{"formula": "a Ga dangling bond (backed by two As and one O) with Ge in place of the Ga near the interface of Al2O3 on cation-terminated In0.5Ga0.5As(001)", "case": "0.3 Å into the In0.5Ga0.5As from interface 2, the lower cation-terminated (001) face of In0.5Ga0.5As against Al2O3", "xc": "HISS", "remark": "one site in one model; one charge is only metastable; the defect moves or rebonds away from this site; the same calculation in HSE06 missed its lab check", "thermodynamic charge-state transition energy (0/-2) from the valence band top of In0.5Ga0.5As [eV]": 1.70, "thermodynamic charge-state transition energy (-1/-2) from the valence band top of In0.5Ga0.5As [eV]": 1.30}